Simulation summary

[LAK on r2SCAN geometries] amorphous 1:1:4 indium-gallium-zinc oxide, H atom (neighbours Zn at 1.67 Å (which has 3 O), Zn at 1.69 Å (3 O); nearest O at 2.77 and 2.90 Å) at an O vacancy holding two H (charge +2; as one H on metal and a hydroxyl; the missing O was bonded to 1 In and 3 Zn; nearest metals Zn at 1.9 Å, Zn at 2.0 Å, Zn at 2.4 Å, In at 2.6 Å and Ga at 3.1 Å) (remark: such values missed their lab check, which had only other elements; a learned potential made the glass): C_Q(²H) = 0.052 MHz, asymmetry ηQ of the quadrupole coupling tensor = 0.72
[BEEF-vdW on rescaled rev-vdW-DF2 geometries] B_Si defect 3.0 Å beneath the Co/Si-terminated (100) surface of CoSi (remark: the same calculation in rev-vdW-DF2 missed its lab check on pure metals): E_segr from a like site at 4.4 Å depth to this site (negative if exothermic) = 0.00 eV
[scalar-relativistic PBE0] single gas-phase pair of neutral B and I atoms, lowest potential curve found, separated-atom asymptote set to zero (remark: not checked against measurements): interatomic potential at 0.5 Å = 600.1 eV, interatomic potential at 0.6 Å = 350.1 eV, interatomic potential at 0.7 Å = 212.4 eV, interatomic potential at 0.8 Å = 135.1 eV, interatomic potential at 0.9 Å = 89.19 eV, interatomic potential at 1 Å = 59.60 eV
[LDA] monoclinic (P21/c) Hf0.5Zr0.5O2 with Sc on 6.25% of the cation sites and compensating vacancies on 1.56% of the O sites, clamped to the polar phase's (001) plane at +1% biaxial strain, in its own lowest orientation, one quasi-random Hf15Zr15Sc2O63 cell (remark: not checked against measurements): mean static k value at fixed strain = 18.7, static relative permittivity perpendicular to the film plane, strain held fixed, long axis along the normal and twofold axis lying in the plane = 15.6, mean electronic dielectric constant = 5.11, lowest principal clamped static permittivity ε^S = 15.4, intermediate principal value of the clamped static dielectric tensor = 20.0, maximum principal static dielectric constant, strain-clamped = 20.7
[HSE06-D3(BJ)//r2SCAN+rVV10] (100)-(2×1) Si0.5Ge0.5 with one F on each dimer atom, etch step H(g) → H (on its neighbour Si), with the surface's Ge-Si parted (the first reaction of H• near the Ge-Si dimer bond of (*Si)2(*SiF)GeF), bonded neighbors of one Si in the initial state: F (1.59 Å), Ge (2.38 Å), Ge (2.39 Å), Ge (2.46 Å), lateral cell area 1.22 nm² (remark: not checked against measurements; its electronic state is in doubt; one random arrangement of the alloy): energy change from the separated reactants to the product = -1.20 eV
[LAK on r2SCAN geometries] amorphous In-Ga-Zn oxide (In:Ga:Zn = 1:2:1), Ga atom (neighbours O at 1.80, 1.86 and 1.92 Å; nearest metal Ga at 2.78 Å; 2.54 Å from the defect) with the most spin in its sphere at an O vacancy holding one H (charge 0; as H on metal; the missing O was bonded to 1 In, 1 Ga and 1 Zn; nearest metals In at 2.0 Å, Zn at 2.1 Å, Ga at 2.5 Å, Ga at 3.2 Å and Zn at 3.5 Å) (remark: a learned potential made the glass; this form is never the stable one in HSE06): s-channel spin population in the atom's projector augmented-wave sphere = 0.073 electrons, atomic p spin population (PAW sphere) = 0.102 electrons, atomic d spin population ρd within the PAW radius = 0.016 electrons
[PBEsol on r2SCAN geometries] TiN(001)–monoclinic HfO2(010)–TiN(001) sandwich structure, La on Hf's site (2.8 Å into the monoclinic HfO2(010) from the electrode's outer plane; nearest its centre are La at 0.0 Å, O at 2.2 Å and O at 2.4 Å) in a stack (remark: atoms' shifts narrowly missed their lab check; one small model of the interface; the stack has a lower, rebuilt form): defect-induced initial-state N 1s core-level shift for one atom 2.8 Å from the defect center = -0.01 eV, defect-induced initial-state Ti 2p core-level shift for one atom 3.3 Å from the defect center = 0.02 eV, defect-induced initial-state Hf 4f core-level shift for one atom 3.3 Å from the defect center = -0.08 eV, defect-induced initial-state Ti 2p core-level shift for one atom 3.4 Å from the defect center = 0.02 eV, initial-state Hf 4f core-level shift (CLS) in binding energy due to the defect for a single atom at 3.5 Å from its centre (lower in value of 2 inequivalent sites there) = -0.25 eV, initial-state contribution to the defect-induced Hf 4f binding-energy shift ΔEB of an individual atom 3.5 Å from the defect center (algebraically higher of 2 distinct shifts at that distance) = -0.09 eV
[r2SCAN molecular dynamics] Si(100)(2×1) with H–Si–Si–H dimers after taking up 2.5 × 10¹⁴ HCl/cm², recoil ejection of SiHCl2 from the surface, individual trajectory after a 4.356 eV surface-normal kick toward the vacuum on SiHCl2 as a whole, linked to the slab by 1 Si–Si bond, its Si located 1.08 Å below the uppermost atom, 1.18 nm² cell at 0 K: PE gain (t = 18.39 fs) = 0.52 eV, PE gain (t = 38.19 fs) = 1.08 eV, PE gain (t = 62.39 fs) = 1.93 eV, PE gain (t = 95.39 fs) = 3.04 eV, PE gain (t = 152.59 fs) = 3.41 eV
[HISS] beta-Ga2O3 (C2/m), N on O's site, on the O site with 3 Ga neighbours at a mean 1.87 Å, net spin 1 μB at charge +2 and 0 μB at charge +1, in a metastable form at charge +2 (remark: such values missed their lab check): Franck–Condon shift dFC in charge state +2, from the geometry of charge state +1 = 1.10 eV, Huang–Rhys S of the final charge state +2 after a vertical transition at the geometry of charge state +1 = 29, effective mode energy in charge state +2, one-dimensional +2/+1 configuration coordinate = 31 meV, Franck–Condon shift dFC in charge state +1, from the geometry of charge state +2 = 1.60 eV, Huang–Rhys S of the final charge state +1 after a vertical transition at the geometry of charge state +2 = 39, effective mode energy in charge state +1, one-dimensional +2/+1 configuration coordinate = 37 meV
[LAK] L21 AlNi2V, structure optimized with r2SCAN (remark: the lattice has imaginary phonons at 295 K in one or more functionals): ρ₀λ product (constant mean free path approximation) = 11.1 ×10⁻¹⁶ Ω m²
[rev-vdW-DF2//r2SCAN+rVV10] Cl-covered InP(110) at a coverage of 12.2 Cl atoms/nm², starting from the clean surface, reaction 1/2 Cl2(g) → Cl(surface), surface unit cell of 1.47 nm² (remark: r2SCAN+rVV10 missed its lab check on metals; a rebuilt layer, which a real surface needn't reach): mean reaction energy between zero coverage and this coverage = -1.58 eV, coverage-averaged reaction energy, 10.9 nm⁻² → this coverage = -1.57 eV
[PBEsol] wurtzite AlN with 33.3% Sc on the cation sublattice, (0001) film, εxx = εyy = +3%, single SQS cell (Al32Sc16N48), lowest unconstrained switching pathway found, 48 f.u. switched (remark: not checked against measurements): ferroelectric switching energy barrier = 31.0 meV per formula unit